pristine monoclinic HfO2(-111) slab after adding 1.5 HBr per nm² as adsorbate, periodic surface cell, 1.31 nm² in area / r2SCAN+rVV10 (remark: from a provisional projection) / average Br–Hf ICOHP of added Br bonded to 1 Hf: -3.24 eV / mean ICOBI per Br–Hf bond, added Br with 1 Hf neighbours: 0.56